Computed values

According to MEAM (force field), L10 NiPd (+2.4% shear strain between [100] and [001]) has an energy relative to the unstrained structure of 2.176 meV per atom and a shearing stress (τ) of 2.213 GPa.
At the PET-OMat-S (machine-learned potential) level, SnGe2Si3N8 in C2/m (+2.4% uniaxial strain along [100]) shows an energy relative to the unstrained structure of 7.695 meV per atom and a uniaxial stress (tension positive) of 10.01 GPa.
At the PBE+D3(BJ) level, zinc-blende BeSe (-3.6% uniaxial strain along [111], other dimensions held) shows an energy relative to the unstrained structure of 12.69 meV per atom and a uniaxial stress (tension positive) of -6.844 GPa.
According to rev-vdW-DF2, W2Mo2STe7 in Pm (-2% uniaxial strain along [100]) has an energy relative to the unstrained structure of 4.191 meV per atom and a uniaxial stress (tension positive) of -2.711 GPa.
According to r2SCAN, ordered Ta0.5Nb0.5P in Imm2, orthorhombic (+1% uniaxial strain along [100], other dimensions held) has an energy relative to the unstrained structure of 1.625 meV per atom and a uniaxial stress (tension positive) of 3.300 GPa.
According to rigid-ion Morse (force field), rutile GeO2 (-1% biaxial strain in the (100) plane) has an energy relative to the unstrained structure of 3.218 meV per atom and a direction-averaged in-plane stress σ_ip (positive for tension) of -5.528 GPa.
According to PET-OMat-S (machine-learned potential), Cr3 Ge1 Na3 O8 in P2/m, monoclinic (-1% uniaxial strain along [010]) has an energy relative to the unstrained structure of 0.937 meV per atom and a uniaxial stress (tension positive) of -2.627 GPa.
According to GFN1-xTB (tight binding), ordered Al0.5Ga0.5As0.5P0.5 in Pmm2, orthorhombic (-1.2% biaxial strain in the (010) plane) has an energy relative to the unstrained structure of 2.593 meV per atom and a direction-averaged in-plane stress σ_ip (positive for tension) of -1.581 GPa.
According to PBEsol, Bi2 O2 Se1 in I4/mmm, tetragonal (+1.5% uniaxial strain along [001]) has an energy relative to the unstrained structure of 1.384 meV per atom and a uniaxial stress (tension positive) of 1.545 GPa.
According to SevenNet-l3i5 (machine-learned potential), Ge1 Sc2 Se1 Te3 in Imm2, orthorhombic (-1.2% biaxial strain in the (001) plane) has an energy relative to the unstrained structure of 2.997 meV per atom and a direction-averaged in-plane stress σ_ip (positive for tension) of -1.471 GPa.
At the rigid-ion Morse (force field) level, monoclinic Li2ZrO3 in C2/c, monoclinic (+3% biaxial strain in the (001) plane, other dimensions held) shows an energy relative to the unstrained structure of 14.38 meV per atom and a direction-averaged in-plane stress σ_ip (positive for tension) of 6.887 GPa.
According to PBEsol, O6 Pb1 Sr1 Ti2 in Pmm2, orthorhombic (-1.5% biaxial strain in the (010) plane) has an energy relative to the unstrained structure of 4.696 meV per atom and a direction-averaged in-plane stress σ_ip (positive for tension) of -4.068 GPa.
At the MACE-MPA-0 (machine-learned potential) level, ordered In0.5Ga0.375Al0.125N in P3m1, trigonal (-1.5% biaxial strain in the (11-20) plane, other dimensions held) shows an energy relative to the unstrained structure of 6.083 meV per atom and a direction-averaged in-plane stress σ_ip (positive for tension) of -4.839 GPa.
At the PBEsol+U level, MgZnSSe in P3m1 (+3% biaxial strain in the (0001) plane) shows an energy relative to the unstrained structure of 10.99 meV per atom and a direction-averaged in-plane stress σ_ip (positive for tension) of 2.784 GPa.
According to PET-OMat-S (machine-learned potential), an isolated sheet of Al1 B3 N2 P2 (-3% biaxial strain in its plane) has an energy relative to the unstrained structure of 26.01 meV per atom and a mean normal membrane stress (tension positive) of -7.191 N/m.
According to PBE, ordered PbS0.5Se0.5 in R-3m, rhombohedral (+4.5% biaxial strain in the (0001) plane, other dimensions held) has an energy relative to the unstrained structure of 36.09 meV per atom and a direction-averaged in-plane stress σ_ip (positive for tension) of 4.151 GPa.
According to rigid-ion Morse (force field), ordered Mg0.25Zn0.75O in P3m1, trigonal (+1.6% uniaxial strain along [1-100]) has an energy relative to the unstrained structure of 0.916 meV per atom and a uniaxial stress (tension positive) of 1.579 GPa.
At the PET-OMAD-S (machine-learned potential) level, Hf1 N4 Nb3 in P-6m2, hexagonal (-2.25% biaxial strain in the (10-10) plane, other dimensions held) shows an energy relative to the unstrained structure of 23.31 meV per atom and a direction-averaged in-plane stress σ_ip (positive for tension) of -16.43 GPa.
At the PBEsol level, Nb1 O6 Pb2 Ti1 in P4/mmm, tetragonal (-1.5% uniaxial strain along [110]) (remark: doubtful) shows an energy relative to the unstrained structure of 1.441 meV per atom.
At the PBEsol level, Mo2 Nb2 W1 in R-3m, rhombohedral (-3% biaxial strain in the (0001) plane, other dimensions held) (remark: doubtful) shows an energy relative to the unstrained structure of 56.79 meV per atom.
At the rev-vdW-DF2 level, Pb2SiC in Pmm2 (-1.2% uniaxial strain along [001]) (remark: doubtful) shows an energy relative to the unstrained structure of 0.181 meV per atom.
According to PBEsol, Mn1 O1 in R-3m, rhombohedral (-1.5% biaxial strain in the (0001) plane) (remark: doubtful) has an energy relative to the unstrained structure of 4.209 meV per atom.
According to Stillinger-Weber (force field), ordered Cd0.25Zn0.75S0.25Se0.75 in R3m, rhombohedral (+2% uniaxial strain along [1-100]) has an energy relative to the unstrained structure of 2.629 meV per atom and a uniaxial stress (tension positive) of 1.815 GPa.
At the PBEsol level, ordered LuSc0.5In0.5N2 in I-4m2, tetragonal (-2.25% biaxial strain in the (110) plane) shows an energy relative to the unstrained structure of 17.63 meV per atom and a direction-averaged in-plane stress σ_ip (positive for tension) of -9.925 GPa.